Within r²SCAN, bcc-Mo(110)/O/bcc-Mo(110) with an interfacial O areal density of 14.2 nm⁻² (listed from the bottom up, close-packed rows parallel) (remark: an idealized interface) is found to have a Q_Bader/A of the O of -16.7 e/nm².